gas-phase reaction TiCp2Cl2 → TiCp2Cl + Cl
functional: a collision-limit estimate on ωB97M-V//PBE0-D3(BJ)
remark: not checked against measurements; unsure, as CCSD(T) disagrees
log10 k∞ (s⁻¹), upper bound, 200 °C: -14.1
log10 k∞ (s⁻¹), upper bound, 300 °C: -8.6
log10 k∞ (s⁻¹), upper bound, 400 °C: -4.8

reaction OsI3(g) + e⁻ → OsI2(g) + I⁻(g)
functional: B2GP-PLYP-D3(BJ)//ωB97X-D3(BJ)
remark: not checked against measurements
thermochemical threshold at 0 K: -0.56 eV

gas-phase dissociation PH2(vinyl) → PH2 + C2H3
functional: CCSD(T)//ωB97X-D3(BJ)
remark: not checked against measurements
BDE at 0 K: 3.41 eV

4-methylamino-3-penten-2-one adsorbed on α-cristobalite SiO2(101) with 4.9 single silanols per nm², molecularly adsorbed at 0.61 per nm²
functional: r2SCAN+rVV10
remark: this method missed its lab check
energy of adsorption, negative when adsorption is favorable: -1.25 eV

gaseous SiMe(OMe), name: methoxo(methyl)silicon
functional: ωB97X-D3(BJ)
zero-point energy correction: 2.140 eV

gaseous Al(NEt2)⁺, doublet, cation of: (diethylamido)aluminium
functional: ωB97X-D3(BJ)
net Hirshfeld charge on the Al atom: 0.72 e
diethylamido (NEt2) Hirshfeld group charge: 0.28 e
Al Hirshfeld spin population: 0.81
Hirshfeld spin population of the diethylamido group: 0.19

monoclinic IGZO (P2/m, no. 10), silicon–fluorine complex (Si_Ga–F_i), Ga and Zn ordered in rows, charge +1, spin 1/2, about C1 symmetry, nucleus: F with 1 Ga at 1.84 Å and 1 Zn at 1.95 Å, part of the defect, 2.29 Å from the atom with the most spin
functional: r2SCAN on HSE06 geometries
remark: a lower, rearranged state exists
spin density integrated over the atom's Voronoi cell: 0.037 electrons

an isolated pair of neutral Sr and I atoms, lowest electronic state found, classical scattering by the repulsive part of the potential, by centre-of-mass energy
functional: scalar-relativistic LDA
remark: not checked against measurements
σm at 100 eV: 5.86 Å²
σm at 300 eV: 3.52 Å²
σm at 1000 eV: 1.88 Å²
σm at 3000 eV: 0.994 Å²

LaCl3(10-10), reaction La(acac)2* + Cl* → La vacancy + LaCl(acac)2(g) at a top La atom (originally bonded to 8 Cl), 1.96 nm² cell
functional: HSE06-D3(BJ)//r2SCAN+rVV10
remark: not checked against measurements
E_des of the etch product: 4.72 eV

transition state of the gas-phase reaction HfCpCl3 + SiH3OH → Hf(OSiH3)CpCl2 + HCl, singlet path; second reactant: a molecular model of a lone silanol, in its smallest model; surface modeled: silica
functional: ωB97X-D3(BJ)
imag. freq. (abs. value): 236 cm^-1
Hirshfeld charge of the first reactant fragment: 0.10 e

amorphous indium gallium zinc oxide (In:Ga:Zn = 10:1:1 in atomic ratio) with interstitial hydrogen, site-averaged
functional: r²SCAN
remark: a learned potential made the glass; not checked against measurements; in r2SCAN it would probably ionise first at some sites
Ea,min of a single metal-to-metal H hop, q = -1: 0.82 eV

Pb adatom on free-standing 1L 1H-MoSe2 with a MoSe6 nanopore (one Mo and all six Se bonded to it absent), adatom binding site, substrate supercell of 74 atoms
functional: HSE06+rVV10 on r2SCAN+rVV10 geometries
ε_HOMO relative to E_vac on the atom's side: -5.74 eV
bottom empty electronic level, measured from the vacuum level on the side where the atom sits: -4.91 eV